First-principles data

Formula & Symmetry & Functional & E_vac − E_F [eV] \\
\hline
orthorhombic Zr2S(010) slab & Pnnm & DFT-PBEsol & 3.6 \\